First-principles data

monoclinic Hf2TeSeH2Br2 (Pm, #6) | rev-vdW-DF2 | formation energy: -1.1 eV/atom
K2NaNF6 (Fm-3m) | SevenNet-0 (machine-learned potential) | longitudinal speed of sound in a polycrystal: 5.692 km/s | transverse speed of sound in a polycrystal: 3.191 km/s | elastic Debye temperature: 441.3 K
trigonal Nb3TeS5 (P31m, #157), constrained to the Zr3TeS5 lattice | LDA | calculated band gap: 0.0 eV
cesium sodium scandium chloride double perovskite (Fm-3m, #225) | HSE (remark: doubtful) | mean electron effective mass: 2.60 m_e